Simulation summary

- a-InGaO (In:Ga = 2:1), O atom (of a hydroxyl; neighbours In at 2.22 Å (which has 5 O), Ga at 2.22 Å (6 O), In at 2.43 Å (6 O); H at 0.971 Å; 0.97 Å from the defect) at interstitial H (charge +1; as a hydroxyl; nearest metals In at 2.6 Å, Ga at 2.6 Å, In at 2.7 Å, In at 2.8 Å and In at 3.5 Å), convolved with a 1 eV broadening function, energies calibrated on the observed peak of ZnO: r²SCAN with half a core hole (remark: not checked against measurements; a learned potential made the glass) X-ray absorption cross section at the single peak of the oxygen K edge 1.28 Mb
- a-InGaZnO$_{4}$ at a low density of 5.24 g/cm³, O atom (neighbours Ga at 1.81 Å (which has 4 O), Zn at 1.93 Å (4 O), In at 2.04 Å (5 O)), defect-free quenched configuration #5, spectral broadening 1 eV, measured ZnO peak used as the energy calibration standard: r²SCAN with a full core hole (remark: not checked against measurements; a learned potential made the glass) X-ray absorption cross-section σ at O K-edge peak 1 of 3 1.02 Mb, oxygen K-edge photoabsorption cross section at peak 2 of 3 0.85 Mb, O K-edge XANES peak cross-section (peak 3 of 3) 0.75 Mb